Simulation summary

Formula	Space group	Theory	Remark	Alloy formation enthalpy from the Pm-3m parent compounds Ba3BiO and Ba3AsO [meV/atom]
Ba9Bi2AsO3	#164	SCAN+rVV10	doubtful: it includes the strain energy of another functional's geometry	3.609